[DFT-HSE06] orthorhombic MgPb2Zn3Te6 (space group Pmm2): ρ = 5.489 g/cm³, mean nearest-neighbour distance = 2.781 Å, lattice parameter a = 4.526 Å, b-axis length = 4.531 Å, lattice constant c = 20.66 Å, mean distance d_avg of the 4 nearest atoms from the Pb site = 3.129 Å
[HSE06+BSE] rhombohedral KAgC2N2 (space group R-3m), -3% [1-100] uniaxial strain: lowest direct exciton binding energy = 1.594 eV, lowest bright exciton energy = 3.079 eV, n_BSE(589 nm) = 1.822; vs lab value: unstrained KAgC2N2 (P-31c): refractive index = 1.6035 (at 589 nm, greatest principal value)
[PET-OMAD-S (machine-learned potential)] orthorhombic ordered Cd0.6Hg0.4S (space group Imm2) (remark: without LO-TO splitting): highest-frequency Γ mode without LO–TO splitting = 284 cm-1
[DFT-PBEsol] trigonal WNb3C2N2 (space group P3m1) (remark: without LO-TO splitting): highest-frequency Γ mode without LO–TO splitting = 725 cm-1
[WC] monoclinic Mg2Au3Ag4 (space group C2/m), at 20 GPa: DOS within ~0.2 eV of EF = 0.224 states/eV per atom
[DFT-PBEsol] orthorhombic TiNbSi4 (space group F222), -2.4% [010] uniaxial strain: DOS within ~0.2 eV of EF = 0.257 states/eV per atom, strain-induced change in total energy = 9.157 meV/atom, stress along the uniaxial loading direction (positive for tension) = -8.669 GPa
[DFT-HSE06] monoclinic Fe4Co4SiGe3 (space group Cm): DOS within ~0.4 eV of EF = 0.297 states/eV per atom, degree of spin polarisation around EF = -24.36 %, maximum local spin moment = 2.989 Bohr magnetons
[DFT-r2SCAN] orthorhombic AuNi4In (space group Cmmm): volume = 13 Å³ per atom
[rVV10+U] cubic Rb2ZrBr6 (space group Fm-3m): volume = 33 Å³ per atom
[AK13] B-Ta2O5, -4.5% [100] uniaxial strain: electron effective mass = 1.64 m_0
[DFT-PBEsol] tetragonal ordered In0.2Sc0.8N (space group I4/m): elastic stiffness c13 = 120.4 GPa, elastic stiffness c33 = 377.4 GPa, elastic stiffness c44 = 153.9 GPa, Voigt-Reuss-Hill Poisson ratio ν_VRH = 0.219, longitudinal sound velocity vl (polycrystalline) = 8.639 km s⁻¹, transverse sound velocity vt of the polycrystalline aggregate = 5.181 km s⁻¹
[PET-OMAD-S+D3(BJ) (machine-learned potential)] Al2SeSCl2 (space group Pm), +1.2% uniaxial strain along [010]: volume = 23 Å³ per atom